crystal, system, theory, remark, Hf 4f7/2 chemical shift referenced to the substrate's own Hf 4f7/2 line [eV], Hf 4f7/2 initial-state shift vs. the substrate line [eV], final-state contribution to the Hf 4f7/2 core-level shift relative to the substrate peak [eV]
monoclinic HfO₂(1̄11) fluorinated to 18.3 F atoms/nm², "surface Hf atom (bonded to 7 O and F; 5.5 Å below the adsorbate-free surface's top heavy atom) beside intact adsorbed HfI4, coverage 0.76 per nm²", r²SCAN ΔSCF on r²SCAN+rVV10 geometries, "its lab check passed, but had no case like this; the surface is metastable, as it has a lower form; at best metastable, as a reacted form is lower; a bond of the surface opens; less sure for a transition metal in a compound", -0.06, 0.00, -0.06